DD-PBE0 on HSE06 geometries gives Mn on Ga's site next to interstitial H in wurtzite GaN [P63mc] (charge +1, spin 2, about Cs symmetry, nucleus: Ga with 4 N at 1.92 to 1.99 Å, 2.78 Å from the atom with the most spin) a CQ(⁶⁹Ga) of 18.6 MHz and a local spin population from Voronoi analysis of 0.005 electrons.